First-principles data

Formula  Case  Theory  Remark  Result
a shorted capacitor of polar (Pca21) Hf0.5Zr0.5O2 (111) between Pt(111) electrodes  6 cation planes thick, ordered alloy, fcc Pt strained to fit the film, abrupt single-domain model, polarization counted from cubic fluorite, with 1/2 O added and 1/2 H added for each outermost cation at its top interface, polarized away from the top interface  RPBE on r²SCAN+rVV10 geometries  not checked against measurements; an electrode reconstructed; an electrode reconstructed in the reference capacitor  change in the top electron barrier on going from the stoichiometric to the off-stoichiometric interface 0.50 eV
short-circuited Mo(110)/Pca2_1-Hf0.5Zr0.5O2(001)/Mo(110) heterostructure  8 cation planes thick, ordered alloy, bcc Mo strained to the film, abrupt single-domain model, polarization referenced to cubic fluorite, at the top interface all outermost cations replaced by Ta and 1/2 O added per outermost cation, P pointing away from the top interface  LDA on r²SCAN+rVV10 geometries  not checked against measurements  change in the top electron barrier on going from the stoichiometric to the off-stoichiometric interface 0.54 eV
a shorted capacitor of wurtzite AlN (0001) between Pt(111) electrodes  8 cation planes thick, fcc Pt strained to fit the film, abrupt single-domain model, with 1/3 N added for each outermost cation at its top interface, polarized away from the top interface  LDA on r²SCAN+rVV10 geometries  not checked against measurements; an electrode reconstructed; an electrode reconstructed in the reference capacitor  change in the top electron barrier on going from the stoichiometric to the off-stoichiometric interface -0.84 eV
a shorted capacitor of polar (Pca21) Hf0.5Zr0.5O2 (001) between Ti-ended TiN(111) electrodes  8 cation planes thick, ordered alloy, rock-salt TiN strained to fit the film, single domain, polarization counted from cubic fluorite, with Si in place of all the outermost cations at its top interface, polarized away from the top interface  TASK on r²SCAN+rVV10 geometries  not checked against measurements; an interface reacted; the film became distorted at an interface; the reference film became distorted at an interface  change in the top electron barrier on going from the stoichiometric to the off-stoichiometric interface 0.63 eV
short-circuited Ru(0001)/Pca2_1-Hf0.5Zr0.5O2(111)/Ru(0001) heterostructure  6 cation planes thick, ordered alloy, hcp Ru strained to fit the film, abrupt single-domain model, polarization counted from cubic fluorite, with Mo in place of all the outermost cations and 1 O added for each outermost cation at its top interface, polarized away from the top interface  PBEsol on r²SCAN+rVV10 geometries  not checked against measurements  change in the top electron barrier on going from the stoichiometric to the off-stoichiometric interface 0.62 eV
short-circuited W(110)/Pca2_1-Hf0.5Zr0.5O2(001)/W(110) heterostructure  8 cation planes thick, ordered alloy, bcc W strained to fit the film, abrupt single-domain model, polarization counted from cubic fluorite, with 1/2 O removed and 1/2 F added for each outermost cation at its top interface, polarized toward the top interface  r²SCAN+rVV10  not checked against measurements  change in the top electron barrier on going from the stoichiometric to the off-stoichiometric interface -0.12 eV
tetragonal (P4mm) PbTiO3(001) sandwiched between RuO2-terminated SrRuO3(001) electrodes under short-circuit conditions  film of 17 cation layers ending in PbO, SrRuO3 (cubic perovskite) electrodes matched to the film's in-plane lattice, ideal abrupt monodomain model, Ca substituted for every terminal cation at the top interface, polarized away from the bottom interface  TASK on r²SCAN+rVV10 geometries  not checked against measurements; sensitive to spin; a band edge is near the Fermi level in r2SCAN+rVV10, so carriers may spill into the film; a band edge is near the Fermi level in r2SCAN+rVV10, so carriers may spill into the film in the reference capacitor  change in the top electron barrier on going from the stoichiometric to the off-stoichiometric interface -0.05 eV
shorted FeCAP made of (001)-oriented Pca21 Hf0.5Zr0.5O2 and (100)-oriented, oxygen-terminated RuO2 electrodes  8 cation planes thick, ordered alloy, rutile RuO2 strained to fit the film, abrupt single-domain model, polarization counted from cubic fluorite, with 1/2 N added for each outermost cation at its top interface, polarized away from the top interface  TASK on r²SCAN+rVV10 geometries  not checked against measurements; sensitive to spin; sensitive to spin in the reference capacitor; the reference film became distorted at an interface  change in the top electron barrier on going from the stoichiometric to the off-stoichiometric interface -0.36 eV
(0001)-oriented wurtzite Al0.67Sc0.33N between shorted (110)-oriented molybdenum electrodes  8 cation planes thick, ordered alloy with zigzag chains of the rarer cation, bcc Mo strained to fit the film, abrupt single-domain model, with Sc in place of all the outermost cations at its top interface, polarized toward the top interface  r²SCAN+rVV10  not checked against measurements  change in the top electron barrier on going from the stoichiometric to the off-stoichiometric interface 0.86 eV
short-circuited Ru(0001)/Pca2_1-HfO2(111)/Ru(0001) heterostructure  6 cation planes thick, hcp Ru strained to fit the film, abrupt single-domain model, polarization counted from cubic fluorite, with 1/2 F added for each outermost cation at its top interface, polarized toward the top interface  LDA on r²SCAN+rVV10 geometries  not checked against measurements  change in the top electron barrier on going from the stoichiometric to the off-stoichiometric interface -0.06 eV
a shorted capacitor of polar (Pca21) ZrO2 (111) between Ru(0001) electrodes  6 cation planes thick, hcp Ru strained to fit the film, abrupt single-domain model, polarization counted from cubic fluorite, with 1/2 N added for each outermost cation at its top interface, polarized toward the top interface  TASK on r²SCAN+rVV10 geometries  not checked against measurements  change in the top electron barrier on going from the stoichiometric to the off-stoichiometric interface 0.20 eV
ferroelectric t-PbTiO3(001) (P4mm) between (001)-oriented platinum plates with no voltage across them  17 cation planes thick, ending in TiO2, fcc Pt strained to fit the film, abrupt single-domain model, with Al in place of all the outermost cations at its top interface, polarized toward the top interface, reached by spontaneous reversal from the opposite polarity  TASK on r²SCAN+rVV10 geometries  not checked against measurements; carriers spilled into the film in r2SCAN+rVV10, so barriers and fields reflect a pinned band edge, not the interface  shift of the top interface's electron barrier from the stoichiometric interface's (with the stoichiometric capacitor polarized the opposite way) -1.08 eV